Simulation summary

## Zn2Mg2S3O (space group Cm)
HSE06 results
remark: doubtful: it includes the strain energy of another functional's geometry
ΔE_mix vs. Cm MgZnS2 and Cm MgZnO2: 76.75 meV atom⁻¹